Simulation summary

formula & space group & system & functional & remark & result \\
\hline
Nb₃Ta₂N₅ & #38 & (010) surface, 14.8-Å-thick slab & PBE & - & average nearest-neighbor distance ⟨dNN⟩ 2.185 Å; slab thickness between the outermost nuclei 13.11 Å; closest atom–atom distance 2.053 Å \\
Ga₃Hf₅ & #193 & point defect Gaᵢ⁰, 32-atom supercell & PBEsol & doubtful: the average over energy may be far from the value at the Fermi level itself, and can even change the other way & DOS near EF (about ±0.4 eV) 0.761 states/eV per atom \\
Cd₅STe₄ & #160 & (112̄0) surface, 4.5-Å-thick slab & PBEsol & - & average nearest-neighbor distance ⟨dNN⟩ 2.660 Å; slab thickness between the outermost nuclei 2.945 Å; closest atom–atom distance 2.453 Å \\
rubidium auride & #221 & (110) surface, 8.9-Å-thick slab & TPSS & - & ionization energy 3.64 eV \\
Si3Ge3N8 & R-3m & - & r2SCAN & - & cell volume per atom 9.1 Å3/atom \\
omega-phase titanium & - & point defect Sc_Ti (11-fold site), with 5.56% scandium & PBEsol & - & DOS near EF (about ±0.4 eV) 1.152 states/eV per atom \\
Ti₂HfN₂O & #107 & - & SevenNet-0 (machine-learned potential) & - & lowest zone-centre optic mode frequency (negative when imaginary) 57.81 cm^-1 \\
GeSi3 & R3m & under +1.5% of biaxial strain in the (0001) plane ({111} on the underlying cubic axes) & vdW-DF-cx & - & calculated largest Eg near the Fermi energy 0.533 eV; calculated occupied-unoccupied gap 0.533 eV \\
sodium ferrite & #166 & (112̄0) surface, 5.7-Å-thick slab & RPBE & - & workfunction 3.00 eV \\
WTe2 & Pmn21 & sheet, 1 layer & r²SCAN+D3(BJ) & - & DOS near EF (about ±0.2 eV) 0.132 states/eV per atom \\
GaInSe₂ & #6 & sheet, 1-layer-thick film & LDA & doubtful: it includes the strain energy of another functional's geometry & formation energy from the elements -0.47 eV atom⁻¹ \\
In₂LuGaO₆ & #146 & - & PBEsol & - & effective mass of electrons 0.25 mₑ \\
cubic lanthanum trihydride & - & (110) surface, 5.8-Å-thick slab & PBEsol & - & slab thickness between the outermost nuclei 4.107 Å; closest atom–atom distance 2.147 Å \\
In₃SbS₂Se₄ & #8 & - & PBE+D3(BJ) & - & calculated largest Eg near the Fermi energy 0.442 eV; calculated occupied-unoccupied gap 0.442 eV \\
3R-niobium diselenide & #160 & sheet, 1-layer-thick film & PBEsol & - & DOS near EF (about ±0.2 eV) 0.884 states/eV per atom \\
TiP-type zirconium monoarsenide & - & - & PBEsol & - & DOS near EF (about ±0.2 eV) 0.302 states/eV per atom \\
GeSiCSn & #6 & point defect Siᵢ⁰, 24-atom supercell & r2SCAN & - & DOS near EF (about ±0.4 eV) 0.203 states/eV per atom \\
Si₃C₂Ge & #119 & (100) surface, 8.2-Å-thick slab & r2SCAN & - & DOS near EF (about ±0.2 eV) 0.178 states/eV per atom \\
Ta₃Ge₅Si & #5 & (001) surface, 13.5-Å-thick slab & PBEsol & - & workfunction 4.75 eV \\
Na3AsSe3 & P213 & P substituting for As, 1 in 4 & AM05 & doubtful: it includes the strain energy of another functional's geometry & energy of substitution 0.06 eV \\
W₂SiGe₃ & #38 & (010) surface, 7.0-Å-thick slab & PBE & - & DOS near EF (about ±0.2 eV) 0.637 states/eV per atom \\
NbVSe₄ & #187 & point defect Va_Nb⁰, 24-atom supercell & PBE & - & DOS near EF (about ±0.4 eV) 0.507 states/eV per atom; degree of spin polarisation around EF -13.95 %; cell spin magnetic moment 3.219 μB; highest spin moment of any atom 1.070 μB \\
BiSb₃Se₃Te₃ & #6 & - & revPBE+D3(BJ) & - & calculated direct gap Eg,dir 0.237 eV \\
Y2BiSbO7 & Imma & - & SevenNet-l3i5+D3(BJ) (machine-learned potential) & - & formation energy from the elements -2.46 eV atom⁻¹ \\